Formula & Space group & Case & Method & Remark & Hf-177 isotropic HFCC [MHz] & ¹⁷⁷Hf dipolar HFC A$_{dip}$ (A∥ = A$_{iso}$ + 2A_dip) [MHz] \\
\hline
o-hafnium oxide & Pca2$_{1}$ & complex of Y replacing Hf and Sr replacing Hf, charge 0, spin 1/2, about C1 symmetry, nucleus: Hf with 7 O at 2.06 to 2.27 Å, 2.1 Å from the atom with the most spin & r2SCAN on HSE06 geometries & a lower, rearranged state exists; the electron may be partly the host's own; the isotropic part lacks core polarization & -19.1 & -0.64 \\
HfZrO$_{4}$ (HZO) & Pc & complex of an interstitial H atom and La replacing Hf, polar orthorhombic phase, Hf and Zr in alternate (001) planes, charge +1, spin 1/2, about C1 symmetry, nucleus: Hf with 7 O at 2.03 to 2.25 Å, 2.09 Å from the atom with the most spin & HSE & a lower, rearranged state exists; the isotropic part lacks core polarization & -25.4 & -0.88 \\
β-silicon nitride & - & complex of Hf replacing Si and Ge replacing Si, charge -1, spin 1/2, about C1 symmetry, nucleus: Hf with 5 N at 2.00 to 2.66 Å, part of the defect and with the most spin & PBEsol on HSE06 geometries & hardly checked against measurements for such a metal; this charge is never the stable one; the orbital term is left out, and may be large; the isotropic part lacks core polarization & 37.2 & 15.6 \\
HfSiO$_{4}$ (hafnium silicate) & I4$_{1}$/amd & complex of a Si antisite on the Hf site and a Si antisite on the Hf site, charge +3, spin 3/2, about C1 symmetry, nucleus: Hf with 8 O at 2.04 to 2.33 Å, 4.05 Å from the atom with the most spin & DD-PBE0 on HSE06 geometries & the isotropic part lacks core polarization & -9.47 & -0.24 \\